Simulation summary

Q: What does r2SCAN+rVV10 give for the reaction N-GaCl2* + NH3 → N-GaCl(NH2)* + HCl (co-reactant's ligand exchange; following N-H* + GaCl3 → N-GaCl2* + HCl; the grafted Ga is bonded to one N and one NH2 of the surface) on GaN (10-10) facet with one Ga–NH2 bond per top Ga and one N–H bond per top N (cell area 0.99 nm²)?
A: The ΔE_ZPE for the forward barrier from the adsorbed state is 0.05 eV, the zero-point energy correction to the transition-state energy relative to the separated reactants is 0.13 eV, the change in zero-point energy upon adsorption, before any reaction is 0.08 eV and the ZPE(separated products) − ZPE(separated reactants) is -0.07 eV.

Task: estimate the RPBE//r2SCAN+rVV10 result for a neutral S atom on Ge's site in clean Ge(111)-(2×2) adatom reconstruction (1.66 nm² supercell) (remark: r2SCAN+rVV10 missed its lab check; includes a rearrangement of the surface).
Answer: energy change on moving the atom from the sixth atomic layer to a top-layer site that bears an adatom, negative if favourable -1.49 eV and 6th-to-2nd-layer segregation energy, negative when segregation is favoured -1.63 eV

Q: What does HSE06 ΔSCF on r2SCAN+rVV10 geometries give for an O atom (in H2O2Zr; bonded to H and Zr) of the adsorbed product of the step O-H* + O-Zr(OH)3* → (O)2Zr(OH)2* + H2O (earlier: ZrCl4 binds at O-H and loses Cl as HCl, then H2O replaces the grafted group's Cl with OH, releasing HCl (three times)) on hydroxylated m-HfO2(-111) with terminal and bridging OH coverages of 2.3 and 2.3 nm⁻² (surface coverage 0.76 nm⁻²) (remark: its lab check passed, but had no case like this; the product may have lower forms)?
A: The E_B(O 1s) (adsorbate-free surface E_vac = 0, calibrated to one experimental line) is 537.04 eV and the O 1s relative binding energy (substrate line set to zero) is 1.85 eV.

Task: estimate the ωB97X-D3(BJ) result for the gas-phase abstraction Rh(C2H4)2(acac) + Cl → Rh(CH3C(O)CHC(CH2)O)(C2H4)2 + HCl (acac: acetylacetonate).
Answer: Δ‡S at 298 K and 1 bar (doublet PES, referenced to separated reactants) -109.1 J/(mol K) and zero-point energy correction to the activation enthalpy from separated reactants (doublet pathway) -18.3 kJ/mol